DFT results

When an O substitutional on F neighboring an Y substitutional on Ca in cubic calcium difluoride (CaF2) [Fm-3m, cubic] (q = 0) is calculated with r2SCAN (remark: such values missed their lab check, which had only other elements), the mean initial-state F 1s binding energy shift of 3 atoms at 2.3 Å from the defect centre, relative to the pristine crystal is 0.27 eV, the mean initial-state Ca 2p binding energy shift of 3 atoms at 2.9 Å from the defect centre, relative to the pristine crystal is -0.35 eV, the mean initial-state F 1s binding energy shift of 3 atoms at 2.9 Å from the defect centre, relative to the pristine crystal is 0.34 eV, the initial-state F 1s core-level binding energy shift relative to the pristine crystal for an atom 3.5 Å from the defect center is 0.16 eV, the mean initial-state F 1s binding energy shift of 3 atoms at 3.6 Å from the defect centre, relative to the pristine crystal is -0.14 eV and the initial-state F 1s core-level binding energy shift relative to the pristine crystal for an atom 4.0 Å from the defect center is -0.05 eV.